Simulation summary

* reaction Ti(CH3)* + H* → Ti* + CH4* on Si-terminated C49-TiSi2(021) (axes a < c < b): RPBE//rev-vdW-DF2 (remark: this method puts whole depositions too far uphill) reaction energy with each species adsorbed separately -0.12 eV
* dissociation of InH2(OH) into InH(OH) and H in the gas phase: PBE0-D3(BJ)//ωB97X-D3(BJ) (remark: not checked against measurements) D_0 2.80 eV
* Al3Sc (Pm-3m), antisite mixing between the sublattices, S_LRO = 0.74, versus 1 for the ordered crystal and 0 for random site occupancy: PBEsol ρ 3.01 g cm⁻³, relative volume difference from the pristine crystal with the same number of sites (uncertain by 0.5 percentage points or more) 2.4 %
* H impurity at the bcc Mo Σ9 (114)[1-10] symmetric tilt GB, interstitial site, solute coverage 4.75 atoms/nm²: r2SCAN + Landauer transport (remark: this method missed its lab check on pure metals' clean boundaries) RA_doped − RA_clean -0.105 fΩ m², Sharvin-corrected specific resistance 0.786 fΩ m², mean electron reflectance 49.1 %, areal Landauer conductance 0.6250 ×10¹⁵ S/m²
* Ru(0001), with a quarter layer of O in hcp hollows (2×2), C atom (bonded to 3 H and Al, and to Ru of the surface) of intact adsorbed AlMe3, coverage 0.99 per nm²: r2SCAN ΔSCF on r2SCAN+rVV10 geometries (remark: not checked against measurements; partly dissociated, with a bond stretched by over 18%; at best metastable, as a reacted form is lower) vacuum-referenced C 1s BE shift (adsorbate-free substrate's work function added) from the vapor-phase AlMe3 value for C with bonds to 3 H and Al -0.75 eV, initial-state part of the C 1s shift (relative to C bonded to 3 H and Al in gaseous AlMe3, after adding the adsorbate-free surface's work function) 2.18 eV, final-state (screening) part of the C 1s shift (relative to C bonded to 3 H and Al in gaseous AlMe3, after adding the adsorbate-free surface's work function) -2.93 eV
* Ni5Al3 (Cmmm), off-center substitutional N at the Ni site, Ni(4h), setting with a < b: RPBE (remark: not checked against measurements) ΔEf relative to the most stable N site (Ni-rich limit set by E_f = 0 for a native defect) 0.33 eV, ΔEf relative to the most stable N site (Al-rich limit set by E_f = 0 for a native defect) 0.01 eV, E_f − E_f,min for N sites at mid-range chemical potentials 0.17 eV
* Sb2Te3 (R-3m), cleavage fracture on (0001) planes, tetradymite structure, cut between atomic planes 2.98 Å apart, with Te outermost on both sides: optB88-vdW on rescaled r2SCAN+rVV10 geometries (remark: not checked against measurements) relaxed W_sep (1×1 cell, total for the two surfaces) 0.378 J/m², unrelaxed work of separation (both surfaces combined) 0.378 J/m², peak traction for rigid separation, estimated at the r2SCAN+rVV10 peak opening 1.42 GPa
* single gas-phase pair of neutral P and Mo atoms, lowest-energy electronic solution found, vs. two non-interacting atoms: scalar-relativistic ωB97M-V (remark: not checked against measurements) interaction energy at a separation of 0.5 Å 1187.0 eV, interaction energy at a separation of 0.6 Å 677.4 eV, interaction energy at a separation of 0.7 Å 417.6 eV, interaction energy at a separation of 0.8 Å 266.4 eV, interaction energy at a separation of 0.9 Å 170.1 eV, interaction energy at a separation of 1 Å 107.3 eV
* a free-standing (001) film of 8 cation layers cut from polar orthorhombic (Pca21) Hf0.5Zr0.5O2, polar axis c, Hf and Zr in alternate planes, in-plane lattice relaxed, with areas as cut, bare, faces named by its polarization as cut: PBEsol on r2SCAN+rVV10 geometries (remark: not checked against measurements; the film left that phase as it relaxed, and what it became depends on the search) slab energy in excess of the bulk crystal divided by the total area of both surfaces 0.969 J/m², relative energy with the bulk monoclinic (P21/c) phase set to zero 255.8 meV per cation, E_vac(P+ face) − E_vac(P− face) 0.01 eV
* near-interface C dangling bond with three Si back-bonds at SiO2 on both polar faces of 4H-SiC, in model 3, 0.7 Å into the 4H-SiC from interface 2, the C face, (000-1), of 4H-SiC against SiO2, total charge 0, reaction: C• + H2 → C-H + H: r2SCAN + harmonic transition-state theory (remark: one path at one site in one model; only H's modes are counted; no tunnelling; the same calculation in HSE06 missed its lab check) hydrogen/deuterium rate ratio of the forward reaction at 125 °C 4.4, hydrogen/deuterium rate ratio of the forward reaction at 400 °C 2.8, KIE (kH/kD) of the reverse reaction at 125 °C 2.6, KIE (kH/kD) of the reverse reaction at 400 °C 2.0
* the gas-phase reaction MoCl5 + H2O → MoCl4(OH) + HCl: transition-state theory on ωB97M-V//PBE0-D3(BJ) (remark: not checked against measurements; the barrier from the reactants' complex may be much higher) log10(k′/s⁻¹), with k′ the pseudo-first-order rate constant at 100 Pa co-reactant and 200 °C 0.4, log10(k′/s⁻¹), with k′ the pseudo-first-order rate constant at 100 Pa co-reactant and 300 °C 0.8, log10(k′/s⁻¹), with k′ the pseudo-first-order rate constant at 100 Pa co-reactant and 400 °C 1.1
* gas-phase reaction MoCpEt(CO)3 + NH3 → MoCp(NH2)(CO)3 + C2H6: ωB97M-V//PBE0-D3(BJ) (remark: not checked against measurements; the barrier from the reactants' complex may be much higher) Δ‡H (one step, 298 K, from separated reactants) 230.8 kJ/mol, single-step Gibbs energy of the transition state relative to separated reactants at 298 K and 1 bar 271 kJ/mol, single-step Gibbs energy of the transition state relative to separated reactants at 500 K and 1 bar 299 kJ/mol, single-step Gibbs energy of the transition state relative to separated reactants at 700 K and 1 bar 327 kJ/mol